DFT results

HSE06 gives the silicon–vacancy pair (Si_{C}–Vac_{C}) in diamond (carbon) (global-minimum configuration found for each charge state) a relaxation volume (charge -1, Fermi level at the valence band top) of 3.0 Å³, a relaxation volume (charge -1, Fermi level at the conduction band bottom) of 2.2 Å³, a slope of the formation energy with tensile biaxial strain in the (001) plane (charge -1, Fermi level at the valence band top, minimum over orientations) of -199 meV/%, a slope of the formation energy with tensile biaxial strain in the (001) plane (charge -1, Fermi level at the valence band top, maximum over orientations) of -135 meV/%, a slope of the formation energy with tensile strain under uniaxial stress along [110] (charge -1, Fermi level at the valence band top, minimum over orientations) of -265 meV/% and a slope of the formation energy with tensile strain under uniaxial stress along [110] (charge -1, Fermi level at the valence band top, maximum over orientations) of 81 meV/%.